{"compound": "C54 titanium disilicide", "system": "sheared by +2.25% between the [100] and [001] axes", "method": "HSE06", "N(E) within ~0.2 eV of E_F [states/eV per atom]": 0.267}
{"compound": "AgSe", "space_group": "I4/m", "system": "+2.4% uniaxial strain along [001], other dimensions held", "method": "PBEsol", "N(E) within ~0.2 eV of E_F [states/eV per atom]": 0.340, "E_strained − E_unstrained [meV/atom]": 5.459, "σ_uniaxial (tensile > 0) [GPa]": 2.960}